{"formula": "AgNi(10-10)", "sg": "R-3m", "case": "4.7 Å thick film", "xc": "DFT (LDA)", "WF [eV]": 4.99}
{"formula": "RuGe(1 1 0)", "sg": "Pm-3m", "case": "6.4 Å thick film", "xc": "rev-vdW-DF2", "WF [eV]": 5.03}
{"formula": "WC-type niobium nitride(11-20)", "case": "7.4 Å thick film", "xc": "DFT-PBEsol", "WF [eV]": 4.12, "lab value": "NbN (phase not stated): work function 3.92 eV"}
{"formula": "RuLuB4(0 1 0)", "sg": "Pbam", "case": "11.4 Å thick film", "xc": "DFT-PBE", "WF [eV]": 4.50}
{"formula": "FeCo(10-10)", "sg": "R-3m", "case": "5.7 Å thick film", "xc": "DFT-PBEsol", "WF [eV]": 4.65}
{"formula": "VTa2C3(0 1 0)", "sg": "Immm", "case": "4.4 Å thick film", "xc": "DFT-PBE", "WF [eV]": 3.64}
{"formula": "tungsten mononitride(10-10)", "sg": "P63mc", "case": "10.0 Å thick film", "xc": "DFT-r2SCAN", "remark": "doubtful: the cells may differ in a second way, such as a distortion that only some of them made, so their differences needn't come from the stated change", "WF [eV]": 4.88, "lab value": "WN (phase not stated): work function 5 eV (capacitor top electrode material)"}
{"formula": "TiHf2N3(0 0 1)", "sg": "I4/mmm", "case": "20.2 Å thick film", "xc": "DFT-PBE", "WF [eV]": 2.31}